First-principles data

Task: estimate the DFT (PBEsol) result for a (100) film of Ca2Au2Zn (about 11 Å thick (on the ordered crystal's own axes), with Y for the outermost Ca).
Answer: work function 3.17 eV

Task: estimate the DFT (PBEsol) result for MgGaAlSe₃Te (P1, no. 1).
Answer: formation energy -0.75 eV per atom

Task: estimate the HSE06 hybrid DFT result for a neutral copper monovacancy (V_Cu) in NiAgCu₂ (I4/mmm, no. 139) (32-atom supercell, referenced to the pure elements) (remark: doubtful: it includes the strain energy of another functional's geometry).
Answer: formation energy 1.02 eV

Q: What does DFT-LDA give for Ti3FeCoIr (I4/mmm)?
A: The density of states within about 0.4 eV of the Fermi level is 0.979 states/eV per atom, the spin polarisation near the Fermi level is 13.28 % and the largest spin moment on one atom is 0.911 μB.

Q: What does BLYP give for the (110) surface of Mg4Rh5Ge (P4/mmm) (6.5 Å film)?
A: The calculated band gap is 0.00 eV.

Task: estimate the r2SCAN+SOC result for tin-site lutetium (Lu_Sn) in D019 Ni₃Sn (1/6 substitution).
Answer: density of states within about 0.4 eV of the Fermi level 0.828 states/eV per atom

Task: estimate the r2SCAN meta-GGA result for oxygen-site nitrogen (N_O) in Sc₃InO (R3̄m, no. 166) (1/7 substitution).
Answer: lattice constant a 6.274 Å, lattice constant c 7.688 Å, mean distance from the doped site to its 6 nearest neighbours 2.198 Å and change in volume per atom 0.216 %

Q: What does MACE-MPA-0 (machine-learned potential) give for Sc4Mn4PbSi3 (I4mm)?
A: The shear modulus (Hill average) is 46.88 GPa, the Young's modulus (Hill average) is 118.8 GPa, the highest zone-centre vibration of the computed cell is 316.7 cm⁻¹, the energy of mixing from ScMnPb and ScMnSi in the P4/nmm structure is 77.67 meV/atom, the Poisson's ratio (Hill average) is 0.267 and the longitudinal speed of sound in a polycrystal is 5.191 km/s.

Q: What does r2SCAN meta-GGA give for a neutral Te vacancy (site 1 of 2) in Zn4SSeTe2 (I-4) (32-atom cell)?
A: The mean outward shift of the defect site's first shell of neighbours is -0.130 Å and the largest shift of a host atom is 1.299 Å.

Task: estimate the MACE-MPA-0 (machine-learned potential) result for the (001) facet of lead dioxide (C2/m, no. 12) (8.4 Å thick film).
Answer: surface energy 0.67 J/m²

Task: estimate the vdW-DF-cx result for the (110) surface of CrMnIrSi (F-43m) (4.1 Å film) (remark: doubtful: it includes the strain energy of another functional's geometry).
Answer: surface energy 2.99 J/m²

Task: estimate the r2SCAN meta-GGA result for the (11-20) surface of NaLuPo2 (R-3m) (6.6 Å film).
Answer: surface energy 0.60 J/m²

Task: estimate the HSE06 hybrid DFT result for the (110) facet of NiAgAl₂ (P4/mmm, no. 123) (6.1 Å thick film).
Answer: work function 4.58 eV

Task: estimate the rev-vdW-DF2 result for hafnium-site yttrium (Y_Hf) (13-fold site) in Hf₄RhAu (P4/mmm, no. 123) (1/16 substitution) (remark: doubtful: it includes the strain energy of another functional's geometry).
Answer: substitution energy 0.79 eV

Task: estimate the DFT (PBEsol) result for the (110) facet of V₅Mo₃ (P4/mmm, no. 123) (10.7 Å thick film).
Answer: work function 4.75 eV

Task: estimate the HSE06 hybrid DFT result for the (101) facet of Nb₅WMn₄ (P4/mmm, no. 123) (9.0 Å thick film).
Answer: work function 4.09 eV